| Crystal | Case | Theory | Remark | Result |
|---|---|---|---|---|
| titanium-doped HfO2 in the polar Pca2_1 phase, Ti on 12.5% of cation sites | ε = 0% (biaxial), (111) film, Hf28Ti4O64 SQS supercell, uniform P reversal along the tetragonal-mediated path | HSE06 on r2SCAN+rVV10 geometries | not checked against measurements; the tetragonal structure is distorted | switching barrier 50.4 meV per formula unit |
| polar Pca2₁ phase of HfO2 with 6.25 cat.% Y and 6.25 cat.% Nb | (001)-oriented film at -2% epitaxial strain, biaxial, one Hf28Y2Nb2O64 special quasirandom structure, uniform switching through the Pbcm phase, oxygen ions passing through the cation planes | r2SCAN+rVV10 | not checked against measurements | switching barrier 138.1 meV per formula unit; energy of the reversed state relative to the start, with the dopants left in place 0.8 meV per formula unit; spontaneous polarization (half the charge switched along c) 66.3 μC/cm² |
| polar orthorhombic (Pca21) ZrO2 with Sc on 6.25% of the cation sites and Mo on 3.12% of the cation sites | stress-free, one quasi-random Zr29Sc2MoO64 cell, uniform polarization reversal through the tetragonal structure | r2SCAN | not checked against measurements | switching barrier 30.7 meV per formula unit; energy of the reversed state relative to the start, with the dopants left in place -0.3 meV per formula unit; spontaneous polarization (half the charge switched along c) 50.3 μC/cm² |
| ZrO2:Ga (Pca2₁, 12.5% cation-site substitution, 3.12% of O sites vacant for charge balance) | (111) film under +2% biaxial strain, one quasirandom Zr28Ga4O62 supercell, lowest of the unconstrained polarization-reversal paths found, 32 f.u. reversed | HSE06 on r2SCAN+rVV10 geometries | not checked against measurements; the polar phase is strongly distorted | switching barrier 66.8 meV per formula unit |
| Hf0.5Zr0.5O2:Zn (Pca2₁, 3.12% cation-site substitution, 1.56% of O sites vacant for charge balance) | (001) film under 0% biaxial strain, one quasirandom Zr16Hf15ZnO63 supercell, lowest of the unconstrained polarization-reversal paths found, 32 f.u. reversed | HSE06 on r2SCAN+rVV10 geometries | not checked against measurements; the path passes a structure below both polar states | switching barrier 36.8 meV per formula unit |
| wurtzite BeO | stress-free, lowest unconstrained path found for polarization reversal in 48 formula units | r2SCAN | not checked against measurements | switching barrier 58.9 meV per formula unit |
| polar orthorhombic (Pca21) ZrO2 with Er on 6.25% of the cation sites and compensating vacancies on 1.56% of the O sites | (001) film at 0% biaxial strain, one quasi-random Zr30Er2O63 cell, uniform polarization reversal with the polar and spacer layers swapping roles | r2SCAN+rVV10 | not checked against measurements | switching barrier 34.4 meV per formula unit; energy of the reversed state relative to the start, with the dopants left in place 15.4 meV per formula unit; spontaneous polarization (half the charge switched along c) 48.0 μC/cm² |
| Pca2₁ ZrO2 with 6.25% V on cation sites and 3.12% N on anion sites | fully relaxed, one Zr30V2O62N2 SQS, uniform shift-across (SA) switching path through Pbcm, O passing through the cation planes | LDA | not checked against measurements | switching barrier 114.3 meV per formula unit; energy of the reversed state relative to the start, with the dopants left in place 0.3 meV per formula unit; spontaneous polarization (half the charge switched along c) 69.9 μC/cm² |
| polar orthorhombic (Pca21) HfO2 with Pr on 6.25% of the cation sites and compensating vacancies on 1.56% of the O sites | stress-free, one quasi-random Hf30Pr2O63 cell, uniform polarization reversal with oxygen crossing the cation planes, through Pbcm | r2SCAN+rVV10 | not checked against measurements | switching barrier 153.8 meV per formula unit; energy of the reversed state relative to the start, with the dopants left in place 5.4 meV per formula unit; spontaneous polarization (half the charge switched along c) 66.4 μC/cm² |
| Hf0.5Zr0.5O2:Sr (Pca2₁, 3.12% cation-site substitution, 1.56% of O sites vacant for charge balance) | (001) film under -3% biaxial strain, one quasirandom Zr16Hf15SrO63 supercell, lowest of the unconstrained polarization-reversal paths found, 32 f.u. reversed | r2SCAN+rVV10 | not checked against measurements; the path passes a structure below both polar states | switching barrier 25.1 meV per formula unit |
| wurtzite AlN with Zn on 12.5% of the cation sites and W on 4.17% of the cation sites | stress-free, one quasi-random Al40Zn6W2N48 cell, lowest unconstrained path found for polarization reversal in 48 formula units | r2SCAN | not checked against measurements | switching barrier 81.0 meV per formula unit |
| polar Pca2₁ phase of ZrO2 with 6.25 cat.% Sc and 6.25 cat.% V | cell relaxed to zero stress, single Zr28Sc2V2O64 SQS, lowest-energy polarization inversion path found with no imposed uniformity, 32 f.u. | r2SCAN+rVV10 | not checked against measurements | switching barrier 6.6 meV per formula unit |
| polar orthorhombic (Pca21) Hf0.5Zr0.5O2 with Al on 3.12% of the cation sites and P on 3.12% of the cation sites | stress-free, one quasi-random Hf15Zr15AlPO64 cell, uniform polarization reversal with the polar and spacer layers swapping roles | r2SCAN | not checked against measurements; the band's highest image may be no saddle; another path to the same state is lower | switching barrier 57.2 meV per formula unit |
| polar Pca2₁ phase of ZrO2 with 12.5 cat.% Y and 6.25 cat.% W | fully relaxed, one Zr26Y4W2O64 SQS, uniform shift-across (SA) switching path through Pbcm, O passing through the cation planes | r2SCAN | not checked against measurements | switching barrier 163.9 meV per formula unit; energy of the reversed state relative to the start, with the dopants left in place 1.4 meV per formula unit; spontaneous polarization (half the charge switched along c) 73.3 μC/cm² |
| wz-Al0.67Sc0.33N with a cation-site Y concentration of 16.7% | (0001) film with ε_xx = ε_yy = +1% in the film plane, one Al24Sc16Y8N48 SQS supercell, all dipoles reversed together via the layered hexagonal structure | LDA | not checked against measurements | switching barrier 85.5 meV per formula unit; energy of the reversed state relative to the start, with the dopants left in place 0.8 meV per formula unit |
| polar Pca2₁ phase of ZrO2 with 6.25 cat.% La and 6.25 cat.% Nb | ε = 0% (biaxial), (001) film, Zr28La2Nb2O64 SQS supercell, uniform P reversal along the tetragonal-mediated path | LDA | not checked against measurements | switching barrier 21.2 meV per formula unit; energy of the reversed state relative to the start, with the dopants left in place -6.1 meV per formula unit; spontaneous polarization (half the charge switched along c) 53.5 μC/cm² |